Calculated properties

Compound	Space group	Method	Magnetic moment per atom [μ_B/atom]
CrTiAs2	P-3m1	HSE06	0.00
AgEuSn3	I4mm	WC	1.39